DFT results

formula, symmetry, system, method, result
lanthanum yttrium oxide, "P6̄m2, No. 187", -, WC, theoretical band gap 1.80 eV
tI16-B₂CO, -, under 5 GPa pressure, GGA-PBEsol, static dielectric constant 11.4